Calculated properties

According to HSE06, an O vacancy with added N near the interface of amorphous SiO2 on amorphous InGaZnO4 (model 2) (1.8 Å into the amorphous SiO2 from interface 2) (remark: one site in one model) has a net spin moment (charge state +3) of 2 μB, a length of the N atom's shortest bond, to O (charge state +3) of 1.223 Å, an intrinsic atomic orbital (IAO) charge of the N atom (charge state +3) of -0.11 e and a largest Hirshfeld spin of one atom, on N (charge state +3) of 1.09 μB.

At the HSE06 level, a regular C-C bond with added 2 F near the interface of SiO2 on the polar faces of 4H-SiC (model 4) (1.1 Å deep in 4H-SiC, interface 1, Si-face (0001) 4H-SiC/SiO2) (remark: one site in one model; the passivant doesn't stay bonded at the defect; the defect moves or rebonds away from this site) shows a net spin moment (charge state +1) of 1 μB and a largest Hirshfeld spin of one atom, on C (charge state +1) of 0.52 μB.

According to HSE06, O vacancy close to the Si(111)/SiO2 interface (1.0 Å from interface 2 in a-SiO2, coordinated by 2 Si) (remark: one site in one model) has a net spin moment (charge state +1) of 1 μB, a shortest distance across the vacancy, Si-Si (charge state +1) of 4.55 Å and a largest Hirshfeld spin of one atom, on Si (charge state +1) of 0.58 μB.